DFT results

Bi3AlS6 (Cmc21) by r2SCAN+rVV10 -> second-order elastic constant C11 96.9 GPa, second-order elastic constant C12 30.5 GPa, second-order elastic constant C13 57.0 GPa, second-order elastic constant C22 87.2 GPa, second-order elastic constant C23 45.2 GPa, second-order elastic constant C33 106 GPa
monoclinic Hf2TiRh4As4 (#6) by r2SCAN meta-GGA -> Fermi-level density of states 0.70 per eV per atom
beta-CsPbBr3 by r2SCAN+rVV10 -> occupation n_5p per Cs atom 6.0, DOS-weighted average of E − E_VBM over occupied Cs 5p states -7.92 eV, occupation n_6s per Pb atom 2.0, DOS-weighted average of E − E_VBM over occupied Pb 6s states -7.10 eV, occupation n_6p per Pb atom 1.4, occupation n_4p per Br atom 5.5
C24H26N6O4 (P-1) by r2SCAN+rVV10 shifted to the HSE06 gap -> refractive index n (λ → ∞) 1.76, high-frequency dielectric constant 3.11, refractive index at 589 nm 1.81, optical birefringence (λ → ∞) 0.148, birefringence (λ = 589 nm) 0.152, Abbe number 23
Sn2SbSe3 (Immm) by r2SCAN+rVV10 -> ε1 at 633 nm 1.1, ε″(633 nm) 45
BiSb5 (Cc) by r2SCAN+rVV10 -> average volume per atom 31.6 Å3/atom
tetragonal AuInTe2 (#121) by r2SCAN+rVV10 -> second-order elastic constant C11 36.5 GPa, second-order elastic constant C12 32.2 GPa, second-order elastic constant C13 10.8 GPa, second-order elastic constant C33 33.6 GPa, second-order elastic constant C44 4.9 GPa, second-order elastic constant C66 35.9 GPa
BaPr2CuO5 (P4/mbm) by r2SCAN+U -> Cu quadrupolar coupling magnitude 6.34 MHz, highest Cu NQR frequency 3.66 MHz
orthorhombic La6RhZn5 (#71) by r2SCAN meta-GGA -> Drude plasma frequency 2.86 eV, r.m.s. Fermi speed 3.34 ×10⁵ m/s, ρ0λ product 22.3 ×10⁻¹⁶ Ω m², ħω_p,min 2.69 eV, largest principal plasma frequency 3.06 eV, resistivity–mean free path product along the best axis 18.9 ×10⁻¹⁶ Ω m²
orthorhombic MoCrNi6 (#69) by r2SCAN meta-GGA -> average volume per atom 11.3 Å3/atom
tetragonal V4CrIr5 (#123) by r2SCAN meta-GGA -> Cr-site μ_spin magnitude (incl. SOC) 2.67 Bohr magnetons
tetragonal CrMnNi6 (#123) by r2SCAN meta-GGA -> logarithmic volume derivative of the magnetic moment 1.09, bulk modulus under hydrostatic loading 193 GPa
rhombohedral CeAg3Cl8 (#166) by HSE06 hybrid DFT -> calculated spin-resolved band gap (one channel) 1.92 eV
orthorhombic Tl2Cu2SnS4 (#72) by r2SCAN meta-GGA -> occupation n_6s per Tl atom 1.9, DOS-weighted average of E − E_VBM over occupied Tl 6s states -5.20 eV, occupation n_6p per Tl atom 0.9, occupation n_3d per Cu atom 9.8, DOS-weighted average of E − E_VBM over occupied Cu 3d states -1.75 eV, occupation n_5s per Sn atom 1.2
Sr2Pd2Zn (Immm) by r2SCAN meta-GGA -> mean net atomic charge of Sr from Bader analysis 1.29 e, mean net atomic charge of Pd from Bader analysis -1.18 e, mean net atomic charge of Zn from Bader analysis -0.20 e
Zr5P2S4 (R-3m) by r2SCAN+rVV10 -> interband contribution to ε2 at 3 eV 6.9, interband contribution to ε2 at 5 eV 7.2
MgRh4Zn3 (R-3m) by r2SCAN meta-GGA -> Drude plasma frequency 6.33 eV, r.m.s. Fermi speed 6.65 ×10⁵ m/s, ρ0λ product 8.51 ×10⁻¹⁶ Ω m², ħω_p,min 6.19 eV, largest principal plasma frequency 6.40 eV, resistivity–mean free path product along the best axis 8.38 ×10⁻¹⁶ Ω m²
Ag2Ni3(HPO4)(PO4)2 (Ima2) by r2SCAN+U -> crystal density 4.92 g/cm^3
post-perovskite CaRhO3 by r2SCAN meta-GGA -> bulk modulus 175 GPa
CaPd2Sn (P63/mmc) by r2SCAN meta-GGA -> principal component of the electric field gradient at the calcium site -2.19 ×10²¹ V/m², quadrupole asymmetry parameter for calcium 0.00, Ca quadrupolar coupling magnitude 2.16 MHz, highest Ca NQR frequency 0.464 MHz, principal component of the electric field gradient at the palladium site 3.48 ×10²¹ V/m², quadrupole asymmetry parameter for palladium 0.00
monoclinic Zr2Pd5Pt5 (#12) by r2SCAN meta-GGA -> ρλ along the worst axis 19.4 ×10⁻¹⁶ Ω m²
orthorhombic KSCN by r2SCAN+SOC -> valence-band spin splitting Δv 0.00 meV, valence-band spin-splitting coefficient α 0.00 eV Å, spin-splitting energy ΔE (CB) 0.00 meV, conduction-band spin-splitting coefficient α 0.00 eV Å
tetragonal MgMoSn4 (#140) by r2SCAN meta-GGA -> spectral reflectance R(λ) at 450 nm 52 %, spectral reflectance R(λ) at 550 nm 52 %, spectral reflectance R(λ) at 633 nm 50 %, spectral reflectance R(λ) at 650 nm 49 %
triclinic C11H19NO6 (#2) by r2SCAN+rVV10 -> principal component of the electric field gradient at the nitrogen site 2.32 ×10²¹ V/m², quadrupole asymmetry parameter for nitrogen 0.72, N quadrupolar coupling magnitude 1.14 MHz, highest N NQR frequency 1.07 MHz
hexagonal MoS2 (#187) by r2SCAN+rVV10 -> energy separation between the two highest valence bands 1.85 eV
tetragonal ZrTi4Ni (#123) by r2SCAN meta-GGA -> ρλ along the worst axis 16.3 ×10⁻¹⁶ Ω m²
monoclinic YAg3Ga3 (#11) by r2SCAN meta-GGA -> interband contribution to ε2 at 0.5 eV 85, interband contribution to ε2 at 0.75 eV 62, interband contribution to ε2 at 1 eV 45, interband contribution to ε2 at 1.25 eV 40, interband contribution to ε2 at 1.5 eV 34, interband contribution to ε2 at 2 eV 29
triclinic C15H15N3O3S (#2) by r2SCAN+rVV10 -> E_hull 220 meV per atom, cohesive energy Ec 4.95 eV/atom, crystal density 1.48 g/cm^3
monoclinic Na2Y2HfSe6 (#12) by r2SCAN+rVV10 -> conduction-band density-of-states effective mass 1.2 m0, effective density of states for electrons at T = 300 K 3.3e+19 per cm³, energy offset of the second conduction band from the first 0.27 eV, hole effective mass mp* 0.65 m0, DOS effective mass m*_DOS (holes) 1.2 m0, Nv at 300 K 3.3e+19 per cm³
monoclinic LaMg3Ni (#11) by r2SCAN meta-GGA -> ε1 at 633 nm -9.9, ε″(633 nm) 20
La5Co2Zn2 (Cmce) by r2SCAN meta-GGA -> Fermi-level density of states 0.69 per eV per atom
orthorhombic HfCo6Al5 (#65) by r2SCAN meta-GGA -> density of states at the Fermi energy including spin-orbit interaction 0.24 per eV per atom, SOC-corrected cohesive energy 4.82 eV/atom